First-principles data

[r²SCAN] Y5Co2 (C2/c, #15): worst-axis resistivity scaling figure of merit ρ0 × λ = 47.8 ×10⁻¹⁶ Ω m²
[r²SCAN] CaLaGa (P63/mmc): worst-axis resistivity scaling figure of merit ρ0 × λ = 342 ×10⁻¹⁶ Ω m²
[r²SCAN] La3N2Br (P63/mmc): worst-axis resistivity scaling figure of merit ρ0 × λ = 526 ×10⁻¹⁶ Ω m²
[r²SCAN] YMgSi3 (Cmcm): worst-axis resistivity scaling figure of merit ρ0 × λ = 18.4 ×10⁻¹⁶ Ω m²
[r²SCAN] LaYRhGe (Amm2, #38): worst-axis resistivity scaling figure of merit ρ0 × λ = 29.9 ×10⁻¹⁶ Ω m²
[r2SCAN+rVV10] Mg2In2Bi (P-1, #2): worst-axis resistivity scaling figure of merit ρ0 × λ = 12.9 ×10⁻¹⁶ Ω m²
[r²SCAN] V3C2 (Cmcm, #63): worst-axis resistivity scaling figure of merit ρ0 × λ = 16.6 ×10⁻¹⁶ Ω m²
[r²SCAN] TiMn2AlC2 (P63/mmc, #194): worst-axis resistivity scaling figure of merit ρ0 × λ = 95.2 ×10⁻¹⁶ Ω m²